First-principles data

Sc2Ti2O7 in Fd-3m; DFT (r2SCAN); theoretical density: 4.21 g/cc; formation energy with respect to competing phases: 88 meV atom⁻¹; cohesive energy of the solid: 6.86 eV per atom
SrCaYBiO6 in P2_1; DFT (r2SCAN); theoretical density: 6.05 g/cc; formation energy with respect to competing phases: 3 meV atom⁻¹; cohesive energy of the solid: 5.40 eV per atom
HfTaN in P4/nmm; DFT (r2SCAN); theoretical density: 14.69 g/cc; formation energy with respect to competing phases: 48 meV atom⁻¹; cohesive energy of the solid: 7.60 eV per atom; electronic DOS g(EF): 0.44 per eV per atom
pyrochlore neodymium tin oxide; r2SCANh; theoretical density: 7.14 g/cc; formation energy with respect to competing phases: -124 meV atom⁻¹
LaRu2Si2 in I4/mmm; DFT (r2SCAN); theoretical density: 7.38 g/cc; formation energy with respect to competing phases: -106 meV atom⁻¹; cohesive energy of the solid: 6.12 eV per atom; electronic DOS g(EF): 0.37 per eV per atom
ZnAs (zinc monoarsenide) in Pbca; DFT (r2SCAN); theoretical density: 6.00 g/cc; formation energy with respect to competing phases: 23 meV atom⁻¹; cohesive energy of the solid: 2.36 eV per atom
Ta3WSe2S6 in Imm2; rev-vdW-DF2; theoretical density: 7.65 g/cc; formation energy with respect to competing phases: 21 meV atom⁻¹; electronic DOS g(EF): 0.60 per eV per atom
Ho4MgS7 in C2/m; r2SCAN+rVV10; theoretical density: 5.79 g/cc; formation energy with respect to competing phases: 32 meV atom⁻¹